DFT results

According to PBEsol, Co4 Pd1 Sc5 (P4/mmm) has a mean density of states in a window of roughly ±0.2 eV centred on EF of 0.534 states/eV per atom, a shear modulus (VRH average) of 53.36 GPa, an isotropic Young's modulus in the Voigt–Reuss–Hill (VRH) scheme of 140.8 GPa, a single-crystal elastic constant C11 of 208.5 GPa, a single-crystal elastic constant C12 of 74.44 GPa and a single-crystal elastic constant C13 of 103.7 GPa.

According to PBEsol, As1 Se1 Sn2 (R-3m) has a mean density of states in a window of roughly ±0.2 eV centred on EF of 0.557 states/eV per atom, an average band velocity magnitude at EF of 6.846 10⁵ m/s, an intraband plasma frequency ωp (isotropic average) of 6.425 eV, a ħω_p,ab of 6.585 eV, a c-axis unscreened plasma energy of 6.091 eV and a directionally averaged resistivity–mean free path product of 10.24 10⁻¹⁶ Ω m².

At the MS1 level, Mg6PdIn2 (P-62m) shows a mean density of states in a window of roughly ±0.2 eV centred on EF of 0.335 states/eV per atom.

According to LAK, Mo3 Ta2 Ti1 (P4/mmm) has a mean density of states in a window of roughly ±0.2 eV centred on EF of 1.210 states/eV per atom.

According to vdW-DF3-opt2, Ag3 Ir1 (Cmmm) (on the lattice of IrRh3) has a mean density of states in a window of roughly ±0.2 eV centred on EF of 0.584 states/eV per atom and an average band velocity magnitude at EF of 4.974 10⁵ m/s.

At the HSE06 level, Ti3InN (Pmmm) shows a mean density of states in a window of roughly ±0.2 eV centred on EF of 0.445 states/eV per atom.

At the BEEF-vdW level, Mo2 Si4 Ti1 W1 (Pmm2) shows a mean density of states in a window of roughly ±0.2 eV centred on EF of 0.483 states/eV per atom.

According to HSE06, Pd2AuSn (Fm-3m) has a mean density of states in a window of roughly ±0.2 eV centred on EF of 0.302 states/eV per atom and an average band velocity magnitude at EF of 12.15 10⁵ m/s.

According to v2-sregTM, Sb1 Sc1 Se1 (P4/nmm) has a mean density of states in a window of roughly ±0.2 eV centred on EF of 0.421 states/eV per atom.

According to HSE06, VNiGa (I4mm) (on the lattice of VRuGa) has a mean density of states in a window of roughly ±0.2 eV centred on EF of 0.701 states/eV per atom and an average band velocity magnitude at EF of 4.034 10⁵ m/s.

At the WC level, Ge3 Ir2 Pd1 (P4/mmm) shows a mean density of states in a window of roughly ±0.2 eV centred on EF of 0.740 states/eV per atom.

At the r2SCAN-L level, Al3 Pd1 Zr2 (R-3m) shows a mean density of states in a window of roughly ±0.2 eV centred on EF of 0.964 states/eV per atom.

At the PBEsol level, BaMgPt2Al (I-4m2) shows a mean density of states in a window of roughly ±0.2 eV centred on EF of 0.457 states/eV per atom, a shear modulus (VRH average) of 28.90 GPa, an isotropic Young's modulus in the Voigt–Reuss–Hill (VRH) scheme of 77.74 GPa, a single-crystal elastic constant C11 of 116.5 GPa, a single-crystal elastic constant C12 of 54.96 GPa and a single-crystal elastic constant C13 of 71.62 GPa.

According to r²SCAN, Cr5 Ti1 (C2/m) has a mean density of states in a window of roughly ±0.2 eV centred on EF of 0.626 states/eV per atom.

At the MVS level, La1 Si1 Zn1 (P6_3/mmc) shows a mean density of states in a window of roughly ±0.2 eV centred on EF of 0.698 states/eV per atom.

At the WC level, Al1 La3 S1 (Pm-3m) shows a mean density of states in a window of roughly ±0.2 eV centred on EF of 0.652 states/eV per atom.

According to r2SCAN+D3(BJ), TaTiZn4 (Pmmm) has a mean density of states in a window of roughly ±0.2 eV centred on EF of 0.539 states/eV per atom.

At the PBEsol level, Cd2 Cs1 (Imma) shows a mean density of states in a window of roughly ±0.2 eV centred on EF of 0.726 states/eV per atom, a shear modulus (VRH average) of 7.15 GPa, an isotropic Young's modulus in the Voigt–Reuss–Hill (VRH) scheme of 18.56 GPa, an isotropic Poisson ratio (VRH) of 0.299, a longitudinal sound velocity vl (polycrystalline) of 2.089 km s⁻¹ and a S-wave velocity of the polycrystalline material of 1.119 km s⁻¹.

At the r²SCAN level, Ag1 Nb5 (Cmmm) (+1.5% uniaxial strain along [100]) shows a mean density of states in a window of roughly ±0.2 eV centred on EF of 0.927 states/eV per atom, a total energy per atom referenced to zero strain of 1.823 meV per atom and an axial stress under uniaxial loading (tensile positive) of 1.986 GPa.

At the r²SCAN level, Pd2 Rh1 Sc1 (P4/mmm) shows a mean density of states in a window of roughly ±0.2 eV centred on EF of 0.975 states/eV per atom and an average band velocity magnitude at EF of 3.455 10⁵ m/s.

According to r2SCAN+rVV10, Mo7 Ti1 (P4/mmm) (-2% biaxial strain in the (001) plane) has a mean density of states in a window of roughly ±0.2 eV centred on EF of 0.473 states/eV per atom, a total energy per atom referenced to zero strain of 20.63 meV per atom and an average in-plane stress (tensile positive) of -11.07 GPa.

At the HSE06 level, Si3 Zr2 (Fdd2) shows a mean density of states in a window of roughly ±0.2 eV centred on EF of 0.422 states/eV per atom.

At the TM level, BaCuSn3 (I4mm) shows a mean density of states in a window of roughly ±0.2 eV centred on EF of 0.258 states/eV per atom.

At the PBEsol level, V2NbSi2 (P4/mbm) shows a mean density of states in a window of roughly ±0.2 eV centred on EF of 0.859 states/eV per atom.